monoclinic (P21/c) HfO2 with La on 6.25% of the cation sites and V on 6.25% of the cation sites, stress-free, one quasi-random Hf28La2V2O64 cell
functional: DFT (PBEsol)
remark: not checked against measurements
E − E_Pca2_1: -38.6 meV per formula unit

antipolar orthorhombic Pbca ZrO2 with cation fractions of 3.12% silicon and 3.12% tin, stress-free, one quasi-random Zr30SiSnO64 cell
functional: DFT (r2SCAN)
remark: not checked against measurements
E − E_Pca2_1: 9.0 meV per formula unit

Si-doped m-Hf0.5Zr0.5O2 (space group P21/c), 6.25 cat.% Si, with uncompensated O vacancies at 1.56% of O sites, stress-free, one quasi-random Hf15Zr15Si2O63 cell
functional: HSE06 on r2SCAN+rVV10 geometries
remark: not checked against measurements
E − E_Pca2_1: -61.0 meV per formula unit

antipolar orthorhombic (Pbca) Hf0.25Zr0.75O2 with Ba on 3.12% of the cation sites and compensating vacancies on 1.56% of the O sites, stress-free, one quasi-random Zr24Hf7BaO63 cell
functional: DFT (r2SCAN)
remark: not checked against measurements
E − E_Pca2_1: -12.4 meV per formula unit

(Y, V)-codoped t-ZrO2 (P42/nmc) with dopants on 3.12% and 3.12% of cation sites, respectively, stress-free, one quasi-random Zr30YVO64 cell
functional: HSE06 on r2SCAN+rVV10 geometries
remark: the same calculation in r2SCAN+rVV10 missed its lab check
E − E_Pca2_1: -1.8 meV per formula unit

antipolar Pbca-ZrO2 with 6.25% of the host cations replaced by sodium and 4.69% of the oxygen sites left vacant to compensate, stress-free, one quasi-random Zr30Na2O61 cell
functional: DFT (r2SCAN)
remark: not checked against measurements
E − E_Pca2_1: -22.1 meV per formula unit

antipolar Pbca-Hf0.75Zr0.25O2 with 12.5% of the host cations replaced by aluminum and 3.12% of the oxygen sites left vacant to compensate, stress-free, one quasi-random Hf21Zr7Al4O62 cell
functional: HSE06 on r2SCAN+rVV10 geometries
remark: not checked against measurements
E − E_Pca2_1: 8.2 meV per formula unit

antipolar orthorhombic (Pbca) ZrO2 with S on 6.25% of the anion sites, stress-free, Zr32O60S4 cell
functional: DFT-LDA
remark: not checked against measurements
E − E_Pca2_1: -27.2 meV per formula unit

tetragonal (P42/nmc) Hf0.75Zr0.25O2 doped with 3.12 at.% Ti (cation basis), stress-free, one quasi-random Hf23Zr8TiO64 cell
functional: DFT (PBEsol)
remark: the same calculation in r2SCAN+rVV10 missed its lab check
E − E_Pca2_1: 55.5 meV per formula unit

monoclinic (P21/c) Hf0.5Zr0.5O2 with La on 12.5% of the cation sites and W on 6.25% of the cation sites, stress-free, one quasi-random Hf13Zr13La4W2O64 cell
functional: DFT (r2SCAN)
remark: not checked against measurements; the monoclinic phase is strongly distorted
E − E_Pca2_1: -45.1 meV per formula unit

holmium-doped tetragonal HfO2 (space group P42/nmc) with Ho on 6.25% of its cation sites and compensating vacancies on 1.56% of its O sites, stress-free, one quasi-random Hf30Ho2O63 cell
functional: HSE06 on r2SCAN+rVV10 geometries
remark: the same calculation in r2SCAN+rVV10 missed its lab check
E − E_Pca2_1: 39.0 meV per formula unit

tetragonal (P42/nmc) Hf0.25Zr0.75O2 with Gd on 12.5% of the cation sites and compensating vacancies on 3.12% of the O sites, stress-free, one quasi-random Zr21Hf7Gd4O62 cell
functional: r2SCAN+rVV10
remark: this method missed its lab check; the polar phase is strongly distorted; a more distorted form of the stress-free polar phase is lower
E − E_Pca2_1: -52.9 meV per formula unit

tetragonal (P42/nmc) ZrO2 with Y on 6.25% of the cation sites and W on 3.12% of the cation sites, stress-free, one quasi-random Zr29Y2WO64 cell
functional: DFT-LDA
remark: the same calculation in r2SCAN+rVV10 missed its lab check
E − E_Pca2_1: -12.0 meV per formula unit

(La, P) co-doped monoclinic HfO2 (P21/c) with 3.12% La and 3.12% P on the cation sites, stress-free, one quasi-random Hf30LaPO64 cell
functional: r2SCAN+rVV10
remark: not checked against measurements
E − E_Pca2_1: -27.5 meV per formula unit

antipolar orthorhombic Pbca ZrO2 with cation fractions of 3.12% silicon and 3.12% cerium, stress-free, one quasi-random Zr30SiCeO64 cell
functional: DFT (r2SCAN)
remark: not checked against measurements
E − E_Pca2_1: 6.8 meV per formula unit

gadolinium-doped tetragonal Hf0.75Zr0.25O2 (space group P42/nmc) with Gd on 12.5% of its cation sites and compensating vacancies on 3.12% of its O sites, stress-free, one quasi-random Hf21Zr7Gd4O62 cell
functional: DFT (PBEsol)
remark: the same calculation in r2SCAN+rVV10 missed its lab check; nearer to cubic than to tetragonal
E − E_Pca2_1: -6.0 meV per formula unit

tetragonal (P42/nmc) ZrO2 with Sc on 6.25% of the cation sites and Mo on 3.12% of the cation sites, stress-free, one quasi-random Zr29Sc2MoO64 cell
functional: r2SCAN+rVV10
remark: this method missed its lab check
E − E_Pca2_1: 14.6 meV per formula unit

P21/c monoclinic ZrO2 with cation-site Y (3.12%) and anion-site H (1.56%), stress-free, one quasi-random Zr31YO63H cell
functional: DFT (PBEsol)
remark: not checked against measurements
E − E_Pca2_1: -49.4 meV per formula unit

(Ba, Ta) co-doped monoclinic ZrO2 (P21/c) with 6.25% Ba and 12.5% Ta on the cation sites, stress-free, one quasi-random Zr26Ta4Ba2O64 cell
functional: DFT (r2SCAN)
remark: not checked against measurements
E − E_Pca2_1: -55.2 meV per formula unit

tetragonal (P42/nmc) ZrO2 with N on 1.56% of the anion sites and Cl on 1.56% of the anion sites, stress-free, Zr32O62NCl cell
functional: DFT (r2SCAN)
remark: the same calculation in r2SCAN+rVV10 missed its lab check
E − E_Pca2_1: 38.8 meV per formula unit

Hf0.5Zr0.5O2:La,H (antipolar Pbca, La = 6.25% of cations, H = 3.12% of anions), stress-free, one quasi-random Hf15Zr15La2O62H2 cell
functional: HSE06 on r2SCAN+rVV10 geometries
remark: not checked against measurements
E − E_Pca2_1: -3.9 meV per formula unit

tetragonal (P42/nmc) Hf0.75Zr0.25O2 doped with 6.25 at.% Ge (cation basis), stress-free, one quasi-random Hf23Zr7Ge2O64 cell
functional: DFT-LDA
remark: the same calculation in r2SCAN+rVV10 missed its lab check
E − E_Pca2_1: 4.6 meV per formula unit

holmium-doped tetragonal ZrO2 (space group P42/nmc) with Ho on 6.25% of its cation sites and compensating vacancies on 1.56% of its O sites, stress-free, one quasi-random Zr30Ho2O63 cell
functional: DFT (r2SCAN)
remark: the same calculation in r2SCAN+rVV10 missed its lab check
E − E_Pca2_1: 3.9 meV per formula unit

(Sc, P) co-doped monoclinic HfO2 (P21/c) with 3.12% Sc and 3.12% P on the cation sites, stress-free, one quasi-random Hf30ScPO64 cell
functional: DFT (PBEsol)
remark: not checked against measurements
E − E_Pca2_1: -59.4 meV per formula unit

HfO2 in the centrosymmetric orthorhombic Pbcn structure with lanthanum substituting for 6.25% of the cations and hydrogen for 3.12% of the anions, stress-free, one quasi-random Hf30La2O62H2 cell
functional: DFT (PBEsol)
remark: not checked against measurements
E − E_Pca2_1: 65.0 meV per formula unit

(Ba, Ta) co-doped monoclinic HfO2 (P21/c) with 6.25% Ba and 12.5% Ta on the cation sites, stress-free, one quasi-random Hf26Ta4Ba2O64 cell
functional: DFT (PBEsol)
remark: not checked against measurements
E − E_Pca2_1: -65.0 meV per formula unit

tetragonal (P42/nmc) Hf0.5Zr0.5O2 with C on 3.12% of the anion sites and compensating vacancies on 3.12% of the O sites, stress-free, one quasi-random Hf16Zr16C2O60 cell
functional: HSE06 on r2SCAN+rVV10 geometries
remark: the same calculation in r2SCAN+rVV10 missed its lab check
E − E_Pca2_1: 7.5 meV per formula unit

La,Ce-codoped t-Hf0.5Zr0.5O2 (P42/nmc) with 6.25% La and 3.12% Ce on the cation sublattice and 1.56% of O sites vacant for charge compensation, stress-free, one quasi-random Zr15Hf14La2CeO63 cell
functional: r2SCAN+rVV10
remark: this method missed its lab check
E − E_Pca2_1: 14.6 meV per formula unit

(Sr, Ta)-codoped t-HfO2 (P42/nmc) with dopants on 6.25% and 12.5% of cation sites, respectively, stress-free, one quasi-random Hf26Ta4Sr2O64 cell
functional: DFT (PBEsol)
remark: the same calculation in r2SCAN+rVV10 missed its lab check; the tetragonal cell is distorted, and is tetragonal only on average
E − E_Pca2_1: 12.4 meV per formula unit

P21/c monoclinic HfO2 with cation-site Gd (12.5%) and anion-site F (6.25%), stress-free, one quasi-random Hf28Gd4O60F4 cell
functional: r2SCAN+rVV10
remark: not checked against measurements
E − E_Pca2_1: -28.9 meV per formula unit

Pr-doped monoclinic ZrO2 (P21/c) with Pr on 12.5% of cation sites and charge-compensating vacancies on 3.12% of O sites, stress-free, one quasi-random Zr28Pr4O62 cell
functional: HSE06 on r2SCAN+rVV10 geometries
remark: not checked against measurements; the polar phase is strongly distorted
E − E_Pca2_1: -22.4 meV per formula unit

antipolar Pbca-Hf0.25Zr0.75O2 with 3.12% of the host cations replaced by calcium and 1.56% of the oxygen sites left vacant to compensate, stress-free, one quasi-random Zr24Hf7CaO63 cell
functional: DFT (PBEsol)
remark: not checked against measurements
E − E_Pca2_1: -11.0 meV per formula unit